{"compound": "auricupride (AuCu3)", "system": "+1% uniaxial strain along [001]", "method": "DFT (PBEsol)", "lowest optical-branch frequency at the BZ center (negative for an imaginary mode) [cm⁻¹]": 121.5}
{"compound": "Al4PAs3", "space_group": "No. 156", "method": "GFN1-xTB (tight binding)", "lowest optical-branch frequency at the BZ center (negative for an imaginary mode) [cm⁻¹]": 40.38}
{"compound": "GeSSe", "system": "isolated sheet, on the lattice of SnSSe", "method": "revPBE", "lowest optical-branch frequency at the BZ center (negative for an imaginary mode) [cm⁻¹]": 55.25}
{"compound": "Ni2CuSn", "space_group": "F-43m", "method": "DFT (PBE)", "lowest optical-branch frequency at the BZ center (negative for an imaginary mode) [cm⁻¹]": 147.7}
{"compound": "GaAlP2", "space_group": "No. 156", "system": "at 6 GPa", "method": "DFT (PBEsol)", "lowest optical-branch frequency at the BZ center (negative for an imaginary mode) [cm⁻¹]": 63.81}
{"compound": "Pb2TiZrO6", "space_group": "Pmm2", "method": "SevenNet-0 (machine-learned potential)", "lowest optical-branch frequency at the BZ center (negative for an imaginary mode) [cm⁻¹]": 44.63}
{"compound": "tetragonal perovskite barium titanium oxide", "system": "+3% biaxial strain in the (100) plane", "method": "SevenNet-0 (machine-learned potential)", "lowest optical-branch frequency at the BZ center (negative for an imaginary mode) [cm⁻¹]": -234.9}
{"compound": "VPtSi", "space_group": "No. 216", "system": "on the lattice of VCoSi", "method": "DFT (PBEsol)", "lowest optical-branch frequency at the BZ center (negative for an imaginary mode) [cm⁻¹]": 370.5}
{"compound": "HgZnTe2", "space_group": "No. 156", "method": "DFT (PBEsol)", "lowest optical-branch frequency at the BZ center (negative for an imaginary mode) [cm⁻¹]": 23.15}
{"compound": "wurtzite indium(III) phosphide", "method": "DFT (r2SCAN)", "lowest optical-branch frequency at the BZ center (negative for an imaginary mode) [cm⁻¹]": 56.25}
{"compound": "ReNi4", "space_group": "No. 87", "method": "MACE-MPA-0 (machine-learned potential)", "lowest optical-branch frequency at the BZ center (negative for an imaginary mode) [cm⁻¹]": 165.1}
{"compound": "Ge3Si", "space_group": "No. 160", "system": "-1% biaxial strain in the (10-10) plane", "method": "GFN1-xTB (tight binding)", "lowest optical-branch frequency at the BZ center (negative for an imaginary mode) [cm⁻¹]": 54.81}